DFT results

N on O's site near the interface of SiO2 on the polar faces of GaN, 1.2 Å into the amorphous SiO2 from interface 2, the N face, (000-1), of GaN against SiO2, at a site bonded to 2 Si; HSE06 (remark: one site in one model; includes a wider rearrangement of the stack; not converged with the cell's size; this method missed its lab check); defect level (+1/-1) above EV of a-SiO₂ 3.24 eV; E_CBM(a-SiO₂) − ε(+1/-1) 4.24 eV
Si vacancy near the SiO₂/Si(001) interface (model 3), 2.1 Å into the Si from interface 1, at a site bonded to 4 Si; HSE06 (remark: one site in one model; the defect moves or rebonds away from this site; includes a wider rearrangement of the stack; its rebonding leaves an atom further out short of a bond; this method missed its lab check); defect level (0/-1) above EV of a-SiO₂ 4.16 eV; E_CBM(a-SiO₂) − ε(0/-1) 3.32 eV
H interstitial near the interface of SiO₂ on both c-plane faces of 4H-SiC (model no. 3), 2.0 Å into the amorphous SiO2 from interface 2, the C face, (000-1), of 4H-SiC against SiO2, bonded to 1 C at charge +1, bonded to 1 C at charge -1; HSE06 (remark: one site in one model; a metastable level; includes a wider rearrangement of the stack; its rebonding leaves an atom further out short of a bond; the H stays a proton, with its electrons on the stack's own atoms; its depth differs with its charge; this method missed its lab check); defect level (0/-1) above EV of a-SiO₂ 3.00 eV; E_CBM(a-SiO₂) − ε(0/-1) 4.47 eV
O substituting for N near the interface of SiO₂ on Si₃N₄, 0.5 Å into the amorphous Si3N4 from interface 2, at a site bonded to 3 Si; HSE06 (remark: one site in one model; this method missed its lab check); defect level (0/-1) above EV of a-SiO₂ 4.98 eV; E_CBM(a-SiO₂) − ε(0/-1) 2.49 eV
N_O near the a-SiO₂/a-InGaZnO₄ interface, 0.3 Å into the amorphous SiO2 from interface 1, at a site bonded to 1 In + 1 Si + 1 Zn; HSE06 (remark: one site in one model; a metastable level; a nearby site is lower; a lower state of another sort isn't counted; includes a wider rearrangement of the stack; not converged with the cell's size; an unsure charge correction; its depth differs with its charge; this method missed its lab check); defect level (+4/+3) above EV of a-SiO₂ 2.00 eV; E_CBM(a-SiO₂) − ε(+4/+3) 5.48 eV